DFT results

optPBE-vdW predicts that the (100) face of AgGa2Rh2 (space group P4/mbm, No. 127) (10.6 Å film) (remark: doubtful: it includes the strain energy of another functional's geometry) has a γ_surf of 1.7 J/m^2.
HISS gives a nanosheet of BiTe2 (space group C2/m, No. 12) (1 layer) a calculated E_gap of 1.4 eV.